| crystal | space group | system | functional | remark | result |
|---|---|---|---|---|---|
| cubic ScAl₃ | Pm3̄m, #221 | Ni substitutional on Al | r2SCAN | not checked against measurements | formation energy relative to that of Ni's most stable site (extreme Al-rich limit, where a native defect costs no energy) 0.31 eV; formation energy relative to that of Ni's most stable site (extreme Sc-rich limit, where a native defect costs no energy) 0.00 eV; formation energy relative to that of Ni's most stable site (chemical potentials midway between their two extremes) 0.00 eV |
| Dy2O3 | Ia-3 | interstitial Cu | DD-RSH-CAM | a lower state may be missing; the carriers may be the host's own; this method missed its lab check on levels | zero phonon line (electron capture at charge +2) 3.72 eV; relaxation energy (electron capture at charge +2) 1.69 eV; emission peak if radiative (electron capture at charge +2) 2.03 eV; emission width at 300 K (electron capture at charge +2) 0.80 eV |
| reaction MoO2(acac)2(g) + 4/3 AlH3(N(CH3)3)(g) → Mo(s) + 4/3 AlH2(acac)(g) + 4/3 N(CH3)3(g) + 10/3 CO(g) + 3 H2(g) | - | acac: acetylacetonate | ωB97M(2) with measured sublimation enthalpies | the same calculation in ωB97M-V missed its lab check | reaction enthalpy at 298 K 2.42 eV |
| O-precovered Ru(0001) (0.25 ML, hcp sites, 2×2) | - | O atom (bonded to C, and to Ru of the surface; one of 3 alike) of intact adsorbed tricarbonyl(2,3-dimethylbutadiene)ruthenium, adsorbed at an areal density of 0.99/nm² | r2SCAN on r2SCAN+rVV10 geometries | at best metastable, as a reacted form is lower | Bader charge of O (ground state) -1.12 e; Bader charge of O (with the core hole, counting its charge) -0.74 e; adsorbate's gain of Bader electrons with the core hole (which overstates the charge transfer) 0.85; range of the initial-state O 1s shifts over the like atoms (highest less lowest) 0.08 eV |
| gas-phase reaction [InI]2 → 2 InI | - | - | a collision-limit estimate on r2SCAN-D4//PBE0-D3(BJ) | not checked against measurements | log10 of an upper bound on the high-pressure rate constant in s⁻¹ (200 °C) 7.3; log10 of an upper bound on the high-pressure rate constant in s⁻¹ (300 °C) 9.0; log10 of an upper bound on the high-pressure rate constant in s⁻¹ (400 °C) 10.1 |
| adsorbed nickel cluster of 5 atoms on clean monoclinic HfO₂(1̄11) | - | minimum-energy configuration found, non-reacted with the surface | r2SCAN+rVV10 | this method missed its lab check; the program warned about an electronic state | energy per atom relative to the bulk metal 1.53 eV; binding energy per atom against free atoms (positive if bound) 3.32 eV; energy to split into adsorbed clusters of 3 and 2 atoms 1.57 eV |
| monoclinic ZrO₂ | - | pair made of the O self-interstitial and the O self-interstitial, charge +2, C1 symmetry, local vibrational mode: the highest of 2, mainly a stretch of O-O | RPBE at r2SCAN's lattice | its lab check passed, but had no case like this | harmonic wavenumber 860 cm-1 |
| amorphous SiO₂ film surface with an areal OH density of 4.1/nm² | - | reaction O-H* + Hf(NMe2)4 → O-Hf(NMe2)3* + HNMe2 (Hf(NMe2)4 = tetrakis(dimethylamido)hafnium) at a full inhibitor layer of trimethoxy(phenyl)silane (bound by SiPh(OMe)3 + H* → SiC8H11O2* + CH4O; 2.1 per nm²), less one molecule per cell,, A = 1.45 nm², P = 10 Pa | transition-state theory on rev-vdW-DF2//r2SCAN+rVV10 | not checked against measurements; a higher saddle may lie on the way; an unconfirmed saddle; one patch of a glass that a learned potential made; the reference layer relaxed to a lower form; the slab has a lower form; with estimated vibrations | log10 of the net rate per site in s⁻¹, ignoring competing reactions (150 °C) 2.3; log10 of the net rate per site in s⁻¹, ignoring competing reactions (250 °C) 1.0; log10 of the net rate per site in s⁻¹, ignoring competing reactions (350 °C) 0.1 |
| amorphous InGaZnO4 | - | Ga atom (bonded to 4 O; 3.48 Å from the defect) at an O vacancy holding one H (charge -1; as H on metal; the missing O was bonded to 1 In, 1 Ga and 2 Zn; nearest metals Ga at 2.0 Å, In at 2.1 Å, Zn at 2.3 Å, Zn at 2.4 Å and In at 3.6 Å) | LAK on r2SCAN geometries | such values missed their lab check; a learned potential made the glass; it may ionize in a larger cell; metals trap two of the electrons, and in HSE06 such forms are almost never as stable as charge +1 | quadrupole coupling C_Q of ⁷¹Ga 15.6 MHz |
| gas-phase dissociative ionization e⁻ + HfEt(NMe2)3 → HfEt(NMe2)2 + NMe2⁺ + 2 e⁻ | - | - | PBE0-D3(BJ)//ωB97X-D3(BJ) | not checked against measurements; a ground state's spin is unsure; the ion is taken intact, though it has a lower isomer | thermochemical threshold energy at 0 K 12.74 eV |
| clean W(110) | - | (dimethylamino)dimethyl(3,3,3-trifluoropropyl)silane adsorbed, 1.13 nm² surface unit cell | transition-state theory on rev-vdW-DF2//r2SCAN+rVV10 | this method missed its lab check on desorption | Arrhenius activation energy of molecular desorption (250 °C) 1.17 eV; log10 of the rate constant of molecular desorption in s⁻¹ (150 °C) 6.1; log10 of the rate constant of molecular desorption in s⁻¹ (250 °C) 8.8; log10 of the rate constant of molecular desorption in s⁻¹ (350 °C) 10.6; log10 of the rate constant of molecular desorption in s⁻¹ (450 °C) 11.9 |
| bulk solid phase of MgCl₂ | R-3m | etch reaction MgCl2(s) + 2 PEt3(g) → MgCl2(PEt3)2(g) | r2SCAN+rVV10 | - | overall reaction energy per atom removed 0.32 eV |
| clean Co(0001) | - | bis(ethylcyclopentadienyl)ruthenium adsorbed on a full inhibitor layer of acetic acid (bound by AcOH → C2H3O2* + ½ H2; 6.8 per nm²), A = 1.47 nm², P = 10 Pa | transition-state theory on r2SCAN+rVV10 | not checked against measurements; with estimated vibrations | log10 of the equilibrium fractional coverage by the intact molecule, ignoring reactions (250 °C) -10.4 |
| gaseous AlMe3(NH3)⁺ | - | doublet, cation of: amminetrimethylaluminium | ωB97X-D3(BJ) | - | largest C-Al-N angle 107 degrees |
| bare Cu(111) | - | chlorotrimethylsilane adsorbed, 0.88 nm² cell, gas at 10 Pa | transition-state theory on r2SCAN+rVV10 | - | log10 of the equilibrium fractional coverage by the intact molecule, ignoring reactions (250 °C) -6.6 |
| one Cu atom on suspended graphene with a V2 defect whose 4 dangling-bond atoms are exchanged alternately for N and O | - | - | HSE06+rVV10 on r2SCAN+rVV10 geometries | the same calculation in r2SCAN+rVV10 missed its lab check | binding energy (at its deepest site, against the free atom, positive if bound) 2.55 eV; energy relative to the free atom (at the transition state for passing through) -2.48 eV; energy relative to an adatom on the pristine sheet (at its deepest site) -2.30 eV; energy relative to an adatom on the pristine sheet (at the transition state for passing through) -2.23 eV |
| gas-phase dissociation TiCl4(NMe3)⁺ (in loosely held pieces) → TiCl3(NMe3)⁺ + Cl | - | - | ωB97M-V//ωB97X-D3(BJ) | not checked against measurements | dissociation energy at 0 K 1.88 eV |
| Sr-doped polar orthorhombic Hf₀.₇₅Zr₀.₂₅O₂ (Pca2₁) with Sr on 6.25% of cation sites and charge-compensating vacancies on 3.12% of O sites | - | σ = 0, Hf₂₃Zr₇Sr₂O₆₂ SQS (one configuration), monodomain, direction 1 = longest axis, direction 3 = +P defined from the fluorite structure | HSE06 | not checked against measurements | elastic constant C11 337 GPa; elastic constant C22 363 GPa; elastic constant C33 369 GPa; elastic constant C23 118 GPa; elastic constant C13 102 GPa; elastic constant C12 129 GPa |
| Si(OH)₃-NHSiH₃ + 2 HF reaction in water (Si–N cleavage, silicon nitride cluster model) | - | with 3 extra water molecules treated explicitly, 1 mol L⁻¹ preassembled etchant, via an associative pathway | r2SCAN-D4/SMD//B3LYP-D4 | this method missed its lab check; ωB97M-V's Si-N barriers are far below those from measured etch rates | Gibbs energy barrier at 25 °C (largest rise from the reactants or any minimum reached first) 28.4 kJ/mol; log10 of the Eyring rate per bond in s⁻¹ (25 °C, 1 mol/L of preassociated etchant) 7.8 |
| amorphous Si₃N₄ with 4.3×10¹⁴ cm⁻² NH₂ and 4.3×10¹⁴ cm⁻² NH | - | reaction Si(OH)(OtBu)3 → C12H27O4Si* + H* (by O-H scission, opening one of the surface's Si-N bonds; Si(OH)(OtBu)3 = tris(tert-butoxy)(hydroxy)silane), 1.16 nm² surface unit cell | ωB97M-V//r2SCAN+rVV10 | r2SCAN+rVV10 missed its lab check on barriers; a lower path may exist; crowded by its periodic images; its edge-sharing tetrahedra may be unusually reactive; one patch of a glass that a learned potential made; the slab has a lower form | activation barrier (from the adsorbed state) 0.92 eV; transition-state energy (relative to the separated reactants) -0.60 eV |
| one Mn atom on free-standing monolayer 1H-WS2 with one S vacancy in the upper face | - | at the transition state for passing through | r2SCAN+rVV10 | - | deformation energy of the sheet 5.55 eV |
| orthorhombic Ta₃N₅ | - | Si substitutional on Ta, 8f Wyckoff site, 6 N neighbours, mean distance 2.09 Å | r2SCAN | - | distance from the Si atom to its nearest neighbour, N (charge +3) 1.77 Å; displacement of the Si atom from the lattice site (charge +3) 0.62 Å; distance from the Si atom to its nearest neighbour, N (charge -1) 1.75 Å; displacement of the Si atom from the lattice site (charge -1) 0.17 Å |
| formation of MoH₂Cl₄ from MoCl₄ and H₂ by gas-phase oxidative addition | - | - | transition-state theory with Eckart tunneling on CCSD(T)//ωB97X-D3(BJ) | the same calculation in ωB97M-V missed its lab check on rates; part of the path wasn't followed, so the barrier may be higher; needs a change of spin, so may be far slower; may be far slower at low pressure; its basis overbinds saddles with such heavy atoms, so the barrier is probably too low | log10 of the rate constant in cm³ molecule⁻¹ s⁻¹ (100 °C, singlet path, high-pressure limit) -38.8; log10 of the rate constant in cm³ molecule⁻¹ s⁻¹ (200 °C, singlet path, high-pressure limit) -33.1; log10 of the rate constant in cm³ molecule⁻¹ s⁻¹ (300 °C, singlet path, high-pressure limit) -29.4; log10 of the rate constant in cm³ molecule⁻¹ s⁻¹ (400 °C, singlet path, high-pressure limit) -26.8 |
| ZB GaN containing 4.17% lithium and 8.33% zirconium (cation basis) | - | fully relaxed, single Ga₄₂Zr₄Li₂N₄₈ SQS | r2SCAN+rVV10 | not checked against measurements | lattice constant a 4.536 Å |
| amorphous In-Ga-Zn-O (In:Ga:Zn = 5:1:3) | - | O atom (bonded to 3 In and 1 Zn; 2.98 Å from the defect) at an O vacancy holding two H (charge 0; as two H on metals; the missing O was bonded to 2 In and 1 Zn; nearest metals In at 2.1 Å, In at 2.1 Å, Zn at 2.2 Å, In at 3.2 Å and Zn at 3.2 Å) | HSE06 on r2SCAN geometries | such values missed their lab check; a learned potential made the glass; the sign means little, as η is near 1 | quadrupole coupling C_Q of ¹⁷O 2.14 MHz |
| Σ11 (332)[1-10] symmetric tilt grain boundary in diamond-cubic C | - | - | PBEsol | from thin grains and few k-points, so it can be tenths of an eV off | calculated band gap 4.08 eV |
| amorphous In-Ga-Zn oxide (In:Ga:Zn = 4:1:1) | - | O atom (of a hydroxyl; neighbours In at 2.11 Å (which has 5 O), In at 2.15 Å (5 O); H at 0.990 Å; 0.99 Å from the defect) at interstitial H (charge +1; as a hydroxyl; nearest metals In at 2.6 Å, In at 2.6 Å, In at 2.7 Å, In at 3.2 Å and In at 3.5 Å), 1 eV broadening, energy scale calibrated to ZnO's measured peak | r2SCAN with half a core hole | such values missed their lab check; a learned potential made the glass; the structure isn't a minimum in HSE06 | onset of the O K-edge absorption (where the cross-section reaches 0.25 Mb) 532.66 eV; centroid of the O K-edge absorption (over 528 to 548 eV) 540.00 eV; peak energy of the O K-edge absorption (1st of 3 peaks) 536.8 eV; peak energy of the O K-edge absorption (2nd of 3 peaks) 540.4 eV; peak energy of the O K-edge absorption (3rd of 3 peaks) 545.0 eV |
| gas-phase dissociation TaCl(OEt)⁺ → Ta(OEt) + Cl⁺ | - | - | ωB97M-V//ωB97X-D3(BJ) | not checked against measurements; a ground state's spin is unsure | dissociation energy at 0 K 11.21 eV |
| In-Zn-O in the amorphous phase (In:Zn at. ratio 1:2) | - | O atom (bonded to 3 In and 1 Zn; 3.14 Å from the defect) at an O vacancy holding two H (charge +2; as one H on metal and a hydroxyl; the missing O was bonded to 2 In and 2 Zn; nearest metals Zn at 1.9 Å, In at 2.0 Å, In at 2.3 Å, Zn at 3.0 Å and Zn at 3.5 Å) | LAK on r2SCAN geometries | such values missed their lab check; a learned potential made the glass | quadrupole coupling C_Q of ¹⁷O 1.74 MHz |
| rutile SnO₂ | P4₂/mnm, #136 | O self-interstitial, charge +1, C1 but nearly C2 symmetry, local vibrational mode: the highest of 2, mainly a stretch of O-O | PBEsol at r2SCAN's lattice | its lab check passed, but had no case like this | harmonic wavenumber 1073 cm-1 |
| gas-phase abstraction Ru(EtCp)(dmpd) + H → Ru(cyclo[C(CHCH3)CHCHCHCH])(dmpd) + H2 | - | dmpd: 2,4-dimethylpentadienyl | transition-state theory with Eckart tunneling on ωB97M-V//ωB97X-D3(BJ) | not checked against measurements | log10 of the rate constant in cm³ molecule⁻¹ s⁻¹ (100 °C, high-pressure limit) -14.3; log10 of the rate constant in cm³ molecule⁻¹ s⁻¹ (200 °C, high-pressure limit) -13.7; log10 of the rate constant in cm³ molecule⁻¹ s⁻¹ (300 °C, high-pressure limit) -13.2; log10 of the rate constant in cm³ molecule⁻¹ s⁻¹ (400 °C, high-pressure limit) -12.8 |
| cubic Ta | Im3̄m, #229 | (112)[1̄1̄1] shear at a constant hydrostatic pressure of 8 GPa, other stress components relaxed, stress and strain relative to the hydrostatic state | r2SCAN | past the first instability in r2SCAN | shortest Ta-Ta distance (among the unstrained crystal's neighbours, at the highest stress) 2.72 Å; longest Ta-Ta distance (among the unstrained crystal's neighbours, at the highest stress) 3.59 Å |